Computed values

1. monoclinic HfO2 [P21/c], interstitial Ag, charge 0, spin 1/2, about C1 symmetry, nucleus: Hf with 7 O at 2.09 to 2.32 Å and 1 Ag at 2.57 Å, 2.57 Å from the atom with the most spin: PBEsol on HSE06 geometries (remark: hardly checked against measurements for such a metal; this charge is never the stable one; the orbital term is left out, and may be large; the isotropic part lacks core polarization) isotropic ¹⁷⁷Hf hyperfine coupling a 11.1 MHz, axial ¹⁷⁷Hf hyperfine coupling b (A∥ = a + 2b) 6.65 MHz